Relaxed structures from a DFT study of these cases:
- an O vacancy with added 2 H near the interface of orthorhombic Hf0.5Zr0.5O2(100) on amorphous SiO2
- an O vacancy near the interface of orthorhombic Hf0.5Zr0.5O2(100) on amorphous SiO2

They can include metastable forms and reference structures, such as a clean host or a free molecule. Learned potentials proposed many of the starting structures, and made any amorphous part.

A periodic cell (H2Hf25O173Si37Zr25, charge -2), relaxed in r2SCAN:
262
Lattice="11.3069 0 0 0.0483 11.343 0 0 0 25.8547" pbc="T T T"
O 9.709 7.986 0.021
O 11.217 10.236 0.033
O 6.741 1.049 0.154
O 2.888 5.989 0.16
O 4.949 7.634 0.233
O 7.276 8.83 0.243
O 9.322 1.863 0.256
O 0.372 6.779 0.299
O 4.896 4.12 0.383
O 2.466 10.912 0.374
Zr 9.119 4.12 0.933
Zr 2.42 1.835 0.96
Hf 1.101 4.977 0.983
Hf 3.572 9.311 1.13
Zr 11.338 8.584 1.219
Zr 4.655 5.829 1.321
Zr 6.848 10.678 1.293
Hf 10.481 0.6 1.43
Hf 5.91 2.777 1.357
Hf 8.249 7.397 1.409
O 8.817 10.738 1.722
O 4.259 1.585 1.753
O 10.917 3.661 1.803
O 6.613 6.194 1.845
O 1.901 8.407 1.899
O 0.957 1.078 2.443
O 7.701 3.304 2.398
O 2.018 3.409 2.412
O 5.332 10.066 2.416
O 8.923 5.605 2.551
O 9.933 7.921 2.567
O 6.487 1.015 2.729
O 3.195 5.587 2.669
O 4.208 7.883 2.681
O 11.055 10.232 2.679
O 0.698 6.088 2.917
O 7.503 8.691 2.944
O 5.282 4.042 2.984
O 3.029 10.681 2.992
O 9.799 1.605 3.087
Zr 4.615 0.499 3.628
Zr 0.248 2.845 3.626
Zr 7.095 5.113 3.641
Zr 2.5 7.314 3.711
Zr 9.285 9.706 3.725
Hf 7.962 1.81 4.013
Hf 3.386 4.065 4.017
Hf 10.331 6.292 4.021
Hf 5.67 8.569 4.014
Hf 1.281 10.873 3.986
O 3.43 1.94 4.382
O 10.312 4.233 4.49
O 5.918 6.512 4.504
O 1.259 8.783 4.483
O 8.107 11.111 4.507
O 0.512 1.266 5.01
O 7.318 3.546 5.026
O 9.6 8.108 5.05
O 5.083 10.342 5.03
O 1.645 3.54 5.215
O 2.725 5.792 5.155
O 8.479 5.859 5.213
O 6.188 1.31 5.3
O 3.986 8.063 5.275
O 10.738 10.382 5.261
O 9.185 2.017 5.735
O 4.547 4.098 5.703
O 0.185 6.521 5.715
O 7.013 8.85 5.657
O 2.477 11.043 5.705
Zr 2.319 1.783 6.277
Zr 9.079 4.103 6.31
Zr 0.104 8.637 6.276
Zr 6.856 10.919 6.304
Zr 4.758 6.149 6.374
Hf 10.372 0.639 6.61
Hf 8.202 7.499 6.586
Hf 3.677 9.632 6.619
Hf 5.882 2.892 6.67
Hf 1.381 5.13 6.68
H 6.308 4.94 6.78
O 4.149 1.645 7.108
O 1.934 8.539 7.122
O 8.709 10.829 7.143
O 10.922 3.989 7.156
H 6.434 6.763 7.284
O 0.835 1.124 7.584
O 9.923 7.979 7.65
O 5.414 10.226 7.641
O 7.708 3.356 7.758
O 3.127 5.598 7.766
O 8.688 5.757 7.797
O 11.063 10.225 7.827
O 1.977 3.363 7.928
O 4.258 7.996 7.931
O 6.563 1.125 7.953
O 0.729 6.271 8.342
O 7.547 8.632 8.332
O 9.783 1.719 8.43
O 3.072 10.822 8.377
O 5.199 3.625 8.521
Zr 6.707 5.241 8.668
Zr 4.749 0.688 8.938
Zr 0.145 2.895 8.948
Zr 2.504 7.426 8.889
Zr 9.233 9.79 8.896
Hf 1.238 10.85 9.144
Hf 10.156 6.434 9.184
Hf 5.71 8.724 9.293
Hf 7.915 1.995 9.368
Hf 3.384 4.06 9.361
O 1.23 8.799 9.659
O 10.284 4.382 9.793
O 5.717 6.698 9.771
O 3.491 1.955 10.004
O 8.303 11.312 9.994
O 0.642 1.238 10.11
O 9.608 8.207 10.236
O 5.178 10.505 10.232
O 2.72 5.873 10.302
O 8.458 6.041 10.449
O 10.728 10.423 10.369
O 7.257 3.761 10.458
O 6.19 1.489 10.623
O 1.592 3.588 10.624
O 3.88 8.262 10.617
O 11.32 6.596 11.001
O 7.026 8.994 10.979
O 9.174 2.256 11.117
O 4.625 4.335 11.061
O 2.258 10.858 11.154
Zr 0.138 8.708 11.436
Zr 2.171 1.579 11.523
Zr 8.991 4.351 11.483
Zr 4.478 6.45 11.466
Hf 9.972 0.46 11.654
Zr 6.742 11 11.674
Hf 8.239 7.593 11.842
Hf 1.228 5.319 11.852
Hf 5.914 3.106 12.074
O 6.4 6.388 12.218
O 1.803 8.275 12.349
Hf 3.35 9.528 12.323
O 10.855 4.05 12.5
O 0.243 1.53 12.614
O 8.46 11.177 12.618
O 2.993 5.861 12.862
O 9.897 8.229 12.892
O 3.45 1.04 13.005
O 8.791 5.857 13.042
O 10.971 10.389 12.954
O 6.075 1.323 13.128
O 5.157 10.436 13.094
O 4.628 7.777 13.237
O 1.886 3.321 13.267
O 7.447 3.847 13.264
Si 0.266 2.931 13.391
O 4.537 3.478 13.592
Si 6.121 7.273 13.613
O 7.301 8.325 13.571
Si 4.791 0.557 13.777
O 0.774 5.896 13.792
Si 10.333 9.335 14.013
Si 7.815 5.19 14.168
O 2.714 9.901 14.217
Si 2.253 6.165 14.337
Si 3.157 3.559 14.374
O 6.507 6.067 14.681
O 11.053 2.748 14.868
O 0.286 8.789 14.857
O 9.194 9.646 15.132
O 2.862 4.921 15.193
O 2.501 7.473 15.236
Si 1.866 8.969 15.198
O 4.772 0.715 15.415
O 2.858 2.398 15.483
O 8.701 4.991 15.517
O 0.362 0.326 15.969
Si 11.082 1.81 16.173
Si 4.101 1.87 16.359
O 9.516 7.382 16.464
O 9.526 1.623 16.581
O 5.062 3.185 16.556
Si 9.208 8.974 16.615
Si 9.416 5.792 16.733
O 1.774 9.583 16.729
O 10.82 5.049 17.073
Si 0.531 10.53 17.143
O 0.563 2.659 17.306
O 7.507 3.088 17.35
O 7.779 9.164 17.422
O 10.429 9.726 17.401
Si 6.044 3.595 17.768
O 3.671 1.429 17.873
Si 8.724 2.186 17.856
Si 11.105 3.832 18.118
O 8.648 5.588 18.131
O 6.103 5.17 18.177
O 0.764 0.038 18.501
O 8.134 0.929 18.667
O 9.759 3.108 18.71
Si 7.078 8.924 18.889
Si 7.35 5.822 19.023
O 5.573 2.75 19.064
O 5.463 9.057 19.179
Si 4.253 1.858 19.341
O 0.691 4.335 19.342
O 7.326 7.396 19.311
O 1.304 6.907 19.687
O 7.781 9.969 19.905
Si 8.453 0.064 19.987
O 0.592 9.383 20.03
Si 0.317 10.957 19.979
O 4.7 0.531 20.124
O 10.066 11.211 20.168
O 3.304 2.669 20.395
O 7.485 5.076 20.443
Si 1.183 5.444 20.376
O 3.103 8.735 20.433
Si 1.564 8.244 20.57
Si 4.71 8.796 20.617
O 2.653 5.108 20.924
O 1.006 0.438 21.136
O 7.955 0.909 21.243
O 5.094 4.367 21.216
Si 3.581 3.911 21.441
O 5.216 7.447 21.358
Si 4.693 0.169 21.709
Si 6.594 4.628 21.714
O 0.2 5.537 21.662
O 5.103 9.948 21.692
O 1.058 7.963 22.085
O 7.235 3.268 22.279
O 3.266 0.401 22.362
Si 7.235 1.671 22.437
O 5.734 1.085 22.537
Si 1.698 0.65 22.569
O 6.514 5.78 22.849
Si 0.467 6.637 22.837
Si 5.472 7.027 22.911
O 3.378 3.671 23.031
O 1.403 2.136 23.136
O 4.095 6.674 23.653
O 10.413 6.784 23.682
O 1.238 10.912 23.669
O 8.088 1.377 23.777
O 1.64 6.225 23.843
O 6.168 8.232 23.755
Si 2.509 2.848 24.141
Si 2.84 6.949 24.688
O 3.31 1.717 24.945
O 2.671 8.478 25.17
Si 7.934 1.886 25.286
Si 10.206 6.449 25.279
Si 5.879 8.671 25.274
Si 1.16 11.076 25.267
O 1.874 3.58 25.485
O 10.7 4.804 25.52
O 7.447 3.394 25.615
O 5.213 10.098 25.652
O 0.603 1.206 25.764
O 8.648 5.903 25.793

A periodic cell (H2Hf25O173Si37Zr25, charge -2), relaxed in r2SCAN:
262
Lattice="11.3069 0 0 0.0483 11.343 0 0 0 25.8547" pbc="T T T"
O 9.71 7.985 0.021
O 11.218 10.235 0.033
O 6.743 1.047 0.155
O 2.888 5.988 0.158
O 4.949 7.633 0.233
O 7.276 8.829 0.242
O 9.323 1.862 0.255
O 0.372 6.779 0.297
O 4.896 4.119 0.382
O 2.466 10.912 0.374
Zr 9.119 4.12 0.933
Zr 2.42 1.834 0.96
Hf 1.102 4.977 0.983
Hf 3.573 9.311 1.131
Zr 11.338 8.583 1.22
Zr 4.655 5.828 1.32
Zr 6.849 10.676 1.294
Hf 10.481 0.599 1.429
Hf 5.91 2.776 1.357
Hf 8.248 7.397 1.409
O 8.818 10.738 1.723
O 4.259 1.586 1.753
O 10.917 3.662 1.803
O 6.612 6.194 1.845
O 1.901 8.406 1.898
O 0.957 1.078 2.443
O 7.701 3.304 2.397
O 2.018 3.409 2.413
O 5.33 10.066 2.416
O 8.923 5.604 2.55
O 9.932 7.921 2.567
O 6.487 1.014 2.729
O 3.193 5.587 2.667
O 4.208 7.882 2.681
O 11.056 10.231 2.679
O 0.697 6.089 2.916
O 7.501 8.694 2.942
O 5.281 4.043 2.983
O 3.028 10.681 2.993
O 9.799 1.605 3.087
Zr 4.614 0.499 3.629
Zr 0.247 2.846 3.626
Zr 7.095 5.113 3.641
Zr 2.5 7.314 3.711
Zr 9.285 9.707 3.725
Hf 7.962 1.81 4.013
Hf 3.386 4.065 4.016
Hf 10.331 6.292 4.021
Hf 5.67 8.57 4.014
Hf 1.281 10.873 3.986
O 3.43 1.941 4.382
O 10.312 4.234 4.49
O 5.918 6.513 4.503
O 1.259 8.783 4.483
O 8.108 11.112 4.507
O 0.512 1.267 5.01
O 7.317 3.547 5.025
O 9.6 8.108 5.049
O 5.083 10.343 5.03
O 1.645 3.54 5.214
O 2.726 5.792 5.154
O 8.479 5.859 5.213
O 6.188 1.31 5.3
O 3.986 8.064 5.275
O 10.737 10.382 5.261
O 9.184 2.017 5.735
O 4.546 4.098 5.702
O 0.185 6.521 5.714
O 7.013 8.85 5.656
O 2.477 11.043 5.705
Zr 2.319 1.784 6.277
Zr 9.078 4.104 6.311
Zr 0.104 8.637 6.276
Zr 6.856 10.92 6.304
Zr 4.758 6.148 6.374
Hf 10.372 0.639 6.61
Hf 8.201 7.499 6.586
Hf 3.677 9.633 6.619
Hf 5.882 2.892 6.67
Hf 1.381 5.131 6.68
H 6.31 4.941 6.779
O 4.149 1.646 7.108
O 1.934 8.541 7.122
O 8.709 10.831 7.143
O 10.922 3.99 7.156
H 6.433 6.765 7.286
O 0.835 1.125 7.584
O 9.922 7.98 7.649
O 5.414 10.226 7.641
O 7.708 3.357 7.757
O 3.126 5.599 7.765
O 8.687 5.758 7.797
O 11.062 10.226 7.827
O 1.977 3.363 7.927
O 4.258 7.997 7.932
O 6.563 1.125 7.952
O 0.729 6.272 8.341
O 7.546 8.633 8.332
O 9.783 1.72 8.43
O 3.072 10.824 8.377
O 5.198 3.627 8.52
Zr 6.707 5.242 8.667
Zr 4.749 0.69 8.938
Zr 0.145 2.896 8.948
Zr 2.504 7.427 8.889
Zr 9.232 9.791 8.896
Hf 1.238 10.851 9.144
Hf 10.156 6.435 9.184
Hf 5.71 8.725 9.293
Hf 7.915 1.996 9.368
Hf 3.384 4.061 9.361
O 1.231 8.801 9.659
O 10.284 4.383 9.793
O 5.718 6.699 9.771
O 3.492 1.957 10.003
O 8.303 11.313 9.994
O 0.644 1.24 10.109
O 9.608 8.209 10.235
O 5.178 10.506 10.231
O 2.72 5.874 10.301
O 8.459 6.043 10.45
O 10.728 10.425 10.369
O 7.257 3.762 10.458
O 6.19 1.49 10.623
O 1.592 3.59 10.623
O 3.88 8.263 10.617
O 11.321 6.597 11
O 7.026 8.995 10.979
O 9.174 2.257 11.117
O 4.624 4.336 11.06
O 2.259 10.859 11.154
Zr 0.138 8.709 11.435
Zr 2.171 1.58 11.523
Zr 8.991 4.352 11.484
Zr 4.479 6.451 11.466
Hf 9.972 0.461 11.654
Zr 6.742 11.001 11.674
Hf 8.239 7.594 11.842
Hf 1.229 5.32 11.852
Hf 5.915 3.107 12.074
O 6.4 6.388 12.218
O 1.803 8.277 12.349
Hf 3.35 9.529 12.323
O 10.856 4.052 12.498
O 0.243 1.531 12.614
O 8.46 11.178 12.618
O 2.993 5.864 12.861
O 9.897 8.23 12.892
O 3.45 1.044 13.005
O 8.792 5.858 13.043
O 10.971 10.39 12.955
O 6.075 1.325 13.128
O 5.157 10.438 13.094
O 4.628 7.778 13.237
O 1.887 3.323 13.265
O 7.447 3.848 13.264
Si 0.267 2.933 13.389
O 4.538 3.481 13.592
Si 6.121 7.274 13.614
O 7.301 8.325 13.571
Si 4.791 0.559 13.777
O 0.774 5.898 13.792
Si 10.332 9.336 14.013
Si 7.816 5.191 14.169
O 2.714 9.903 14.217
Si 2.253 6.167 14.336
Si 3.158 3.562 14.373
O 6.508 6.068 14.682
O 11.057 2.753 14.867
O 0.286 8.79 14.858
O 9.193 9.646 15.132
O 2.862 4.924 15.193
O 2.5 7.475 15.236
Si 1.866 8.971 15.199
O 4.772 0.716 15.415
O 2.859 2.401 15.482
O 8.702 4.991 15.517
O 0.361 0.328 15.968
Si 11.082 1.813 16.172
Si 4.1 1.872 16.359
O 9.516 7.382 16.465
O 9.526 1.629 16.578
O 5.063 3.185 16.558
Si 9.207 8.974 16.614
Si 9.416 5.792 16.733
O 1.773 9.587 16.729
O 10.821 5.05 17.075
Si 0.529 10.533 17.142
O 0.565 2.661 17.305
O 7.507 3.087 17.355
O 7.779 9.163 17.422
O 10.428 9.727 17.4
Si 6.045 3.595 17.77
O 3.668 1.431 17.873
Si 8.726 2.186 17.856
Si 11.107 3.832 18.118
O 8.647 5.588 18.131
O 6.102 5.169 18.18
O 0.757 0.044 18.5
O 8.143 0.925 18.666
O 9.761 3.108 18.711
Si 7.078 8.923 18.889
Si 7.35 5.822 19.024
O 5.572 2.748 19.066
O 5.463 9.054 19.178
Si 4.251 1.858 19.341
O 0.694 4.332 19.343
O 7.327 7.396 19.312
O 1.305 6.905 19.686
O 7.778 9.969 19.905
Si 8.455 0.062 19.988
O 0.599 9.383 20.021
Si 0.317 10.957 19.979
O 4.696 0.529 20.122
O 10.066 11.202 20.177
O 3.304 2.669 20.397
O 7.486 5.075 20.445
Si 1.185 5.442 20.377
O 3.104 8.729 20.435
Si 1.565 8.243 20.568
Si 4.712 8.794 20.617
O 2.655 5.109 20.925
O 1.008 0.436 21.135
O 7.956 0.913 21.24
O 5.095 4.366 21.218
Si 3.582 3.911 21.443
O 5.219 7.445 21.358
Si 4.692 0.168 21.708
Si 6.596 4.627 21.716
O 0.201 5.535 21.662
O 5.103 9.947 21.691
O 1.052 7.965 22.082
O 7.237 3.269 22.282
O 3.267 0.401 22.362
Si 7.235 1.671 22.436
O 5.734 1.086 22.532
Si 1.699 0.649 22.569
Si 0.466 6.638 22.835
O 6.515 5.779 22.851
Si 5.474 7.026 22.912
O 3.377 3.67 23.032
O 1.402 2.135 23.136
O 4.096 6.673 23.652
O 10.412 6.783 23.681
O 1.239 10.911 23.67
O 8.087 1.374 23.777
O 1.64 6.228 23.84
O 6.168 8.233 23.755
Si 2.508 2.847 24.141
Si 2.841 6.95 24.687
O 3.309 1.717 24.946
O 2.672 8.478 25.169
Si 7.934 1.884 25.286
Si 10.206 6.448 25.278
Si 5.879 8.671 25.274
Si 1.161 11.075 25.267
O 1.873 3.579 25.485
O 10.7 4.804 25.52
O 7.447 3.392 25.614
O 5.213 10.098 25.653
O 0.603 1.205 25.764
O 8.648 5.903 25.793

A periodic cell (H2Hf25O173Si37Zr25, charge -1, net moment 1 μB), relaxed in r2SCAN:
262
Lattice="11.3069 0 0 0.0483 11.343 0 0 0 25.8547" pbc="T T T"
O 9.707 7.995 0.017
O 11.211 10.255 0.035
O 6.742 1.063 0.156
O 2.886 5.999 0.167
O 4.948 7.648 0.239
O 7.274 8.838 0.249
O 9.32 1.875 0.266
O 0.361 6.779 0.314
O 4.894 4.125 0.395
O 2.463 10.919 0.373
Zr 9.122 4.125 0.934
Zr 2.427 1.841 0.952
Hf 1.101 4.974 0.962
Hf 3.57 9.314 1.113
Zr 11.335 8.597 1.208
Zr 4.657 5.839 1.314
Zr 6.848 10.69 1.283
Hf 10.482 0.609 1.43
Hf 5.917 2.783 1.36
Hf 8.252 7.408 1.408
O 8.816 10.742 1.73
O 4.264 1.593 1.759
O 10.919 3.678 1.812
O 6.61 6.208 1.863
O 1.897 8.419 1.901
O 0.957 1.09 2.448
O 7.705 3.319 2.411
O 2.024 3.418 2.415
O 5.34 10.075 2.417
O 8.922 5.615 2.565
O 9.939 7.929 2.564
O 6.494 1.025 2.735
O 3.213 5.594 2.677
O 4.204 7.899 2.687
O 11.059 10.239 2.682
O 0.717 6.102 2.935
O 5.294 4.043 2.998
O 7.509 8.685 2.958
O 3.032 10.698 2.998
O 9.801 1.616 3.095
Zr 4.616 0.508 3.624
Zr 0.257 2.854 3.623
Zr 7.102 5.119 3.642
Zr 2.488 7.321 3.69
Zr 9.286 9.715 3.722
Hf 7.964 1.821 4.017
Hf 3.4 4.068 4.013
Hf 10.339 6.3 4.017
Hf 5.675 8.583 4.004
Hf 1.284 10.887 3.983
O 3.44 1.952 4.397
O 10.314 4.241 4.497
O 5.917 6.514 4.529
O 1.276 8.798 4.494
O 8.113 11.125 4.514
O 0.518 1.279 5.017
O 7.319 3.561 5.043
O 9.612 8.113 5.049
O 5.084 10.348 5.03
O 1.654 3.559 5.219
O 2.766 5.81 5.166
O 8.479 5.866 5.225
O 6.191 1.326 5.317
O 4.006 8.06 5.287
O 10.741 10.389 5.263
O 7.027 8.87 5.65
O 9.19 2.028 5.746
O 4.555 4.123 5.712
O 0.203 6.525 5.715
O 2.485 11.06 5.711
Zr 2.327 1.797 6.279
Zr 9.097 4.104 6.303
Zr 4.724 6.19 6.348
Zr 0.115 8.643 6.271
Zr 6.861 10.933 6.3
Hf 10.382 0.642 6.607
Hf 8.204 7.517 6.574
Hf 3.679 9.645 6.614
Hf 5.887 2.92 6.684
Hf 1.395 5.14 6.683
H 6.313 4.976 6.835
O 4.15 1.686 7.141
O 1.945 8.541 7.126
O 10.931 4.005 7.165
H 6.445 6.812 7.239
O 8.709 10.842 7.152
O 0.841 1.133 7.589
O 9.93 7.97 7.645
O 5.418 10.23 7.644
O 7.72 3.362 7.772
O 3.162 5.609 7.768
O 8.662 5.76 7.796
O 11.067 10.225 7.823
O 1.983 3.378 7.936
O 4.271 7.991 7.912
O 6.551 1.143 7.968
O 0.744 6.269 8.347
O 7.554 8.634 8.328
O 9.791 1.715 8.439
O 3.076 10.817 8.38
O 5.209 3.734 8.521
Zr 6.806 5.21 8.779
Zr 4.747 0.675 8.948
Zr 0.16 2.889 8.95
Zr 2.517 7.432 8.893
Zr 9.241 9.786 8.891
Hf 1.239 10.843 9.147
Hf 10.171 6.432 9.176
Hf 5.717 8.721 9.28
Hf 7.929 1.965 9.366
Hf 3.382 4.05 9.382
O 5.692 6.644 9.713
O 1.224 8.789 9.655
O 10.275 4.375 9.788
O 3.5 1.958 10.01
O 8.303 11.298 9.993
O 0.643 1.23 10.113
O 9.609 8.19 10.227
O 5.179 10.489 10.232
O 2.708 5.86 10.303
O 7.258 3.757 10.423
O 8.416 6.022 10.403
O 10.728 10.412 10.369
O 6.192 1.482 10.632
O 1.585 3.576 10.632
O 3.892 8.24 10.589
O 11.294 6.572 11.005
O 7.02 8.974 10.96
O 9.155 2.247 11.137
O 4.626 4.325 11.076
O 2.259 10.846 11.149
Zr 0.135 8.694 11.439
Zr 2.168 1.566 11.533
Zr 9.007 4.334 11.476
Zr 4.459 6.435 11.47
Hf 9.975 0.444 11.663
Zr 6.738 10.986 11.681
Hf 8.238 7.585 11.828
Hf 1.222 5.309 11.862
Hf 5.903 3.084 12.098
O 6.391 6.399 12.181
O 1.814 8.243 12.318
Hf 3.349 9.515 12.324
O 10.851 4.034 12.503
O 0.242 1.517 12.616
O 8.46 11.153 12.614
O 2.997 5.842 12.866
O 9.891 8.218 12.884
O 10.973 10.37 12.95
O 3.453 1.019 13
O 8.783 5.843 13.009
O 6.075 1.302 13.138
O 5.158 10.418 13.094
O 7.444 3.84 13.244
O 4.621 7.771 13.221
O 1.881 3.305 13.272
Si 0.26 2.915 13.402
O 7.3 8.322 13.546
O 4.529 3.451 13.594
Si 6.118 7.273 13.591
Si 4.789 0.535 13.788
O 0.777 5.882 13.795
Si 10.33 9.318 14.015
Si 7.816 5.184 14.153
O 2.703 9.881 14.198
Si 2.257 6.146 14.345
Si 3.151 3.535 14.386
O 6.502 6.059 14.646
O 0.29 8.759 14.839
O 11.038 2.73 14.872
O 9.195 9.636 15.129
O 2.863 4.901 15.197
O 2.51 7.46 15.229
Si 1.863 8.951 15.195
O 4.764 0.692 15.42
O 2.85 2.37 15.484
O 8.702 4.995 15.495
O 0.359 0.315 15.97
Si 11.069 1.795 16.185
Si 4.095 1.849 16.368
O 5.05 3.17 16.547
O 9.513 7.377 16.453
O 9.515 1.601 16.591
Si 9.206 8.969 16.618
Si 9.411 5.788 16.725
O 1.774 9.571 16.716
O 10.811 5.038 17.062
Si 0.536 10.52 17.145
O 0.55 2.651 17.31
O 7.497 3.087 17.328
O 7.778 9.163 17.42
O 10.435 9.714 17.396
Si 6.035 3.592 17.756
O 3.67 1.411 17.88
Si 8.705 2.182 17.855
Si 11.091 3.827 18.118
O 8.633 5.584 18.115
O 6.091 5.168 18.159
O 0.787 0.019 18.501
O 8.096 0.94 18.675
O 9.74 3.108 18.704
Si 7.075 8.924 18.889
Si 7.337 5.82 19.01
O 5.566 2.753 19.056
O 5.461 9.065 19.182
Si 4.255 1.855 19.345
O 0.672 4.338 19.34
O 7.314 7.392 19.3
O 1.291 6.91 19.689
O 7.789 9.963 19.902
Si 8.445 0.067 19.983
Si 0.313 10.958 19.977
O 4.716 0.538 20.136
O 0.569 9.382 20.053
O 10.065 11.24 20.13
O 3.298 2.666 20.392
O 7.475 5.072 20.429
Si 1.172 5.445 20.374
O 3.094 8.742 20.425
Si 1.557 8.246 20.573
Si 4.701 8.801 20.615
O 2.642 5.106 20.919
O 0.997 0.443 21.135
O 5.086 4.369 21.207
O 7.956 0.893 21.256
Si 3.574 3.912 21.432
O 5.203 7.449 21.357
Si 4.695 0.17 21.718
Si 6.587 4.625 21.703
O 0.195 5.535 21.666
O 5.091 9.946 21.7
O 1.071 7.957 22.095
O 7.227 3.265 22.269
O 3.264 0.411 22.363
Si 7.234 1.669 22.437
Si 1.695 0.654 22.564
O 5.737 1.076 22.556
O 6.507 5.777 22.841
Si 0.466 6.635 22.838
Si 5.469 7.026 22.906
O 3.377 3.675 23.026
O 1.399 2.137 23.14
O 4.094 6.679 23.66
O 10.412 6.787 23.685
O 1.237 10.918 23.67
O 8.095 1.392 23.78
O 6.172 8.226 23.757
O 1.631 6.22 23.857
Si 2.509 2.852 24.131
Si 2.836 6.951 24.686
O 3.312 1.727 24.948
O 2.664 8.479 25.177
Si 7.936 1.899 25.285
Si 10.203 6.454 25.277
Si 5.882 8.677 25.269
Si 1.157 11.089 25.263
O 1.875 3.586 25.481
O 10.696 4.804 25.516
O 7.447 3.405 25.626
O 5.215 10.105 25.648
O 0.603 1.218 25.771
O 8.649 5.909 25.807
